{"compound": "clean (001) facet of β-Mo2N", "system": "etch step HF(g) → F (on 1 Mo) + H (on 1 N) (HF splitting its H-F bond, starting over Mo and N), 1.44 nm² cell", "method": "r²SCAN+rVV10", "remark": "its electronic state is in doubt; r2SCAN+rVV10's magnetism here may be an artefact; the surface is metastable, as it has a lower form", "F-H distance at the transition state (a bond that the reaction breaks) [Å]": 1.12, "lower bound on the transition state's imaginary frequency [cm-1]": 729}